{"formula": "Ag₂CaO₄", "sg": "I4₁/a", "xc": "hybrid DFT (HSE06)", "magnetic moment per atom [Bohr magnetons per atom]": 0.00}